| Formula | Symmetry | Method | Mean electron mass [electron masses] |
|---|---|---|---|
| cubic K2SiF6 | Fm-3m | SCAN | 0.56 |
| Ge4SSe3 | Pm | PBE | 0.24 |